First-principles data

Compound & Space group & System & Functional & Result \\
\hline
SnPb2TeO4Br2 & No. 38 & +2.4% biaxial strain parallel to (100), zero out-of-plane strain & HSE06 hybrid DFT & mean nearest-neighbor separation 2.391 angstrom; shortest Te–neighbor distance in the first coordination shell 1.997 angstrom; maximum distance from Te to its first-shell neighbors 1.997 angstrom \\
Li3VS3Te & No. 160 & - & DFT (PBEsol) & orientationally averaged effective hole mass (harmonic average) 1.530 mₑ; arithmetic mean of the Voigt and Reuss shear moduli 4.81 GPa; VRH-averaged elastic modulus E 12.65 GPa; elastic constant C11 20.07 GPa; elastic constant C12 7.48 GPa \\
LuYAsSb & No. 160 & - & r2SCAN meta-GGA & formation energy from the elements -1.52 eV per atom \\
BaAg2SiTe3Se & No. 35 & - & TASK & computed minimum direct energy gap 1.219 eV \\